Calculated properties

CaHg2Cl6 [P-31m] | DFT (r2SCAN) | formation enthalpy: -1.40 eV/atom
Ti4Mn6AlGe [R-3m] | DFT (r2SCAN) | formation enthalpy: -0.24 eV/atom
V2Ni [P4/nmm] | DFT (r2SCAN) | formation enthalpy: -0.13 eV/atom
LaNdCo3 [Cmc21] | DFT (r2SCAN) | formation enthalpy: -0.02 eV/atom